When NO2 in #2 (at 3 GPa) is calculated with LDA, the hole mass (harmonic mean over directions) is 1.122 m_e.